r²SCAN+rVV10 run on Rb2K2OCl2 in I4/mmm finished: formation energy = -1.80 eV per atom
r²SCAN run on Pd5Al3 in I4/mmm finished: formation energy = -0.79 eV per atom
r²SCAN+U run on Sr16V7MoO32 in P-1 finished: formation energy = -2.98 eV per atom
r²SCANh run on ordered Ag2Ge0.125Si0.875S3 in P1 finished: formation energy = -0.48 eV per atom
r²SCAN run on Ru2Pt3 in I4/mmm finished: formation energy = -0.03 eV per atom
r²SCAN run on LaFe2Al2B in P4/mmm finished: formation energy = -0.29 eV per atom
r²SCAN+rVV10 run on Bi4InSe5S2 in C2/m finished: formation energy = -0.43 eV per atom
r²SCAN+rVV10 run on Ca3Ga3NbSi2O14 in P321 finished: formation energy = -2.92 eV per atom
r²SCAN run on SrBi2O(BO3)2 in P63/m finished: formation energy = -2.24 eV per atom
r²SCAN run on TaNbN in P3m1 finished: formation energy = -0.92 eV per atom
r²SCAN run on Sc3TaN4 in Cmmm finished: formation energy = -2.00 eV per atom
r²SCANh run on ordered Cd0.125Zn0.875TiN2 in P1 finished: formation energy = -1.06 eV per atom
r²SCAN run on VW4Mo4 in Fmmm finished: formation energy = -0.06 eV per atom
r²SCAN run on MnPt4 in I4/m finished: formation energy = -0.35 eV per atom
r²SCAN+U run on SrSc7Cr8Te8O48 in P-1 finished: formation energy = -2.28 eV per atom
r²SCAN run on ScZr2Sb in P42/mmc finished: formation energy = -0.48 eV per atom
r²SCAN+rVV10 run on Hg2ZnTe3 in Cc finished: formation energy = -0.28 eV per atom
r²SCAN+rVV10 run on Ca5Nb4O15 in P-3m1 finished: formation energy = -3.17 eV per atom
r²SCAN run on Na2Nd2PtO6 in C2 finished: formation energy = -2.38 eV per atom
rev-vdW-DF2 run on HfSnTe4 in Cmc21 finished: formation energy = -0.47 eV per atom
r²SCAN+rVV10 run on InSnTe2 in R-3m finished: formation energy = -0.32 eV per atom
HSE06+D3 run on RuIn3 in P42/mnm finished: formation energy = -0.27 eV per atom
r²SCAN run on Ca4Os6O19 in I23 finished: formation energy = -1.78 eV per atom
GGA-PBEsol run on Sc7Ga2Te2 in Imm2 finished: formation energy = -0.75 eV per atom
r²SCAN run on MnAlSi in I4/mmm finished: formation energy = -0.14 eV per atom
r²SCAN+U run on La3CrTi3O12 in Pm finished: formation energy = -3.45 eV per atom
r²SCAN run on GdOs2Al2B in P4/mmm finished: formation energy = -0.56 eV per atom
r²SCAN run on PbTe2 in I4/mcm finished: formation energy = -0.28 eV per atom
r²SCAN run on AlTaO4 in I41md finished: formation energy = -3.17 eV per atom
rev-vdW-DF2 run on manganese bismuth telluride (Bi2MnTe4) in R-3m finished: formation energy = -0.17 eV per atom
r²SCAN run on ordered Mg0.5Zn0.5Ag in Fm-3m finished: formation energy = -0.14 eV per atom
r²SCAN+rVV10 run on BaAg3Sb2 in C2/m finished: formation energy = -0.46 eV per atom